DFT results

| Compound | Space group | Theory | Remark | Result |
|---|---|---|---|---|
| ordered ZrSb0.5P0.5 | P63/mmc, hexagonal | DFT-r2SCAN | - | imaginary part of the dielectric constant due to interband transitions at 0.5 eV 56; imaginary part of the dielectric constant due to interband transitions at 0.75 eV 41; imaginary part of the dielectric constant due to interband transitions at 1 eV 33; imaginary part of the dielectric constant due to interband transitions at 1.25 eV 28; imaginary part of the dielectric constant due to interband transitions at 1.5 eV 22; imaginary part of the dielectric constant due to interband transitions at 2 eV 17 |
| VW5Mo4 | P4/mmm, tetragonal | DFT-r2SCAN | - | V-3d N(EF) per eV per V atom 0.67; W-5d N(EF) per eV per W atom 0.33; Mo-4d N(EF) per eV per Mo atom 0.37 |
| Sc3Co6P5 | Pmmn, orthorhombic | DFT-r2SCAN | - | atomic volume 13 Å3/atom |
| MnAu5Zn4 | P4/mmm | DFT-r2SCAN | - | absorption cross section per particle volume (C_abs/V) for a small sphere immersed in water, 400 to 700 nm 19 μm²/μm³; absorption cross section per particle volume (C_abs/V) for a small sphere immersed in water, 700 to 1350 nm 1.6 μm²/μm³ |
| TaP | I41md, tetragonal | DFT-r2SCAN | - | imaginary part of the dielectric constant due to interband transitions at 0.5 eV 39; imaginary part of the dielectric constant due to interband transitions at 0.75 eV 28; imaginary part of the dielectric constant due to interband transitions at 1 eV 29; imaginary part of the dielectric constant due to interband transitions at 1.25 eV 27; imaginary part of the dielectric constant due to interband transitions at 1.5 eV 19; imaginary part of the dielectric constant due to interband transitions at 2 eV 18 |
| K2ZnMnF6 | Fm-3m, cubic | DFT-HSE06 | - | theoretical energy band gap 4.6 eV |
| Tl3MnSn2Te6 | C2/m | r²SCAN+rVV10 | - | 6s orbital population per Tl atom (occupied states) 1.8; EF-referenced center of mass of the occupied Tl 6s partial DOS -5.14 eV; 6p orbital population per Tl atom (occupied states) 1.3; 3d orbital population per Mn atom (occupied states) 5.4; EF-referenced center of mass of the occupied Mn 3d partial DOS -3.37 eV; 5s orbital population per Sn atom (occupied states) 1.7 |
| Sr2Ni2Zn15 | R-3m, rhombohedral | DFT-r2SCAN | - | imaginary part of the dielectric constant due to interband transitions at 0.5 eV 153; imaginary part of the dielectric constant due to interband transitions at 0.75 eV 80; imaginary part of the dielectric constant due to interband transitions at 1 eV 48; imaginary part of the dielectric constant due to interband transitions at 1.25 eV 35; imaginary part of the dielectric constant due to interband transitions at 1.5 eV 27; imaginary part of the dielectric constant due to interband transitions at 2 eV 21 |
| Li2AgAl | F-43m, cubic | DFT-r2SCAN | - | unscreened Drude plasma energy 7.79 eV; energy of the lowest-lying plasmon 2.99 eV; transparency window width above the plasmon energy 0.00 eV; localised surface plasmon Q factor (−ε1/ε2) for 633 nm light 6.3; fraction of incident sunlight absorbed by an opaque specimen 15 %; light transmittance τv of a 10 nm layer 66 % |
| ordered Ba0.5Sr0.5AuBi | P-3m1, trigonal | r²SCAN+rVV10 | - | mean net atomic charge of Ba from Bader analysis 1.33 e; mean net atomic charge of Sr from Bader analysis 1.46 e; mean net atomic charge of Au from Bader analysis -0.86 e; mean net atomic charge of Bi from Bader analysis -0.53 e |
| Mg2ZnGa2 | Amm2, orthorhombic | DFT-r2SCAN | - | unscreened Drude plasma energy 8.47 eV; lowest unscreened intraband plasma energy over electric-field directions 7.54 eV; energy of the lowest-lying plasmon 12.99 eV; localised surface plasmon Q factor (−ε1/ε2) for 633 nm light 0.71; fraction of incident sunlight absorbed by an opaque specimen 19 %; light transmittance τv of a 10 nm layer 12 % |
| HfZrRhIr | F-43m, cubic | DFT-r2SCAN | - | 5d orbital population per Ir atom (occupied states) 7.9; EF-referenced center of mass of the occupied Ir 5d partial DOS -3.73 eV |
| Cr8P5 | Amm2, orthorhombic | DFT-r2SCAN | - | mean atoms-in-molecules (AIM) basin volume for Cr 10.8 Å³; mean atoms-in-molecules (AIM) basin volume for P 18.1 Å³ |
| RbBa3TaO6 | R-3c, rhombohedral | DFT-r2SCAN | - | mean atoms-in-molecules (AIM) basin volume for Rb 22.9 Å³; mean atoms-in-molecules (AIM) basin volume for Ba 24.7 Å³; mean atoms-in-molecules (AIM) basin volume for Ta 9.0 Å³; mean atoms-in-molecules (AIM) basin volume for O 15.1 Å³ |
| CaAgGe | Pnma, orthorhombic | DFT-r2SCAN | metallic, and in good metals electrons carry most of the heat | B/G ratio 1.73; longitudinal elastic wave velocity (vl) 4.42 km/s; transverse sound velocity 2.53 km/s; mean acoustic wave velocity 2.81 km/s; θ_Debye 301 K; κ_min 0.68 W/mK |
| Pb2Pa2S7 | Imm2 | DFT-r2SCAN | - | mean atoms-in-molecules (AIM) basin volume for Pb 24.0 Å³; mean atoms-in-molecules (AIM) basin volume for Pa 18.5 Å³; mean atoms-in-molecules (AIM) basin volume for S 24.3 Å³ |